Simulation summary

trigonal Al3In2Sc3N8 in P3m1 / r2SCAN+SOC / formation energy: -1.25 eV per atom
tetragonal Ag3Pt2 in I4/mmm / r²SCAN / formation energy: -0.01 eV per atom
monoclinic Ag2BeSiTe2Se2 in C2 / LAK / formation energy: -0.32 eV per atom
TiTe in Pnma / DFT-LDA (remark: doubtful: it includes the strain energy of another functional's geometry) / formation energy: -0.74 eV per atom
orthorhombic ZnAg2Sc in Cmcm / GGA-PBEsol / formation energy: -0.23 eV per atom
AlPSe3 in R3, sheet, 1 layer / HSE06+D3(BJ) (remark: doubtful: it includes the strain energy of another functional's geometry) / formation energy: -0.34 eV per atom
NiAs-type TiS / GGA-PBEsol / formation energy: -1.61 eV per atom; vs observed: formation enthalpy = -271.96 kJ/mol (NiAs type, 298 K)
monoclinic Ti8C3N2 in C2/m / r²SCAN / formation energy: -1.21 eV per atom
orthorhombic ordered Cs0.75Na0.25Te in Immm / HSE (remark: doubtful: it includes the strain energy of another functional's geometry) / formation energy: -0.93 eV per atom
orthorhombic CaSr2O3 in Fddd / MACE-MPA-0 (machine-learned potential) / formation energy: -2.91 eV per atom
Tl2MnSnTe4 in I-42m / GGA-PBEsol (remark: not the ground state) / formation energy: -0.16 eV per atom
tetragonal Cu4Au5Mg in P4/mmm / MS-PBEl (remark: doubtful: it includes the strain energy of another functional's geometry) / formation energy: -0.20 eV per atom
monoclinic La6SbBi2As3 in C2 / PET-OMAD-S (machine-learned potential) / formation energy: -1.15 eV per atom
orthorhombic AlHf3C in Cmcm / r2SCAN+SOC (remark: doubtful: it includes the strain energy of another functional's geometry) / formation energy: -0.71 eV per atom
KNaAuAsO4 in I-4 / SCAN (remark: doubtful: it includes the strain energy of another functional's geometry) / formation energy: -1.37 eV per atom
orthorhombic Zn2MgS2Te in Imm2 / DFT-LDA (remark: doubtful: it includes the strain energy of another functional's geometry) / formation energy: -0.77 eV per atom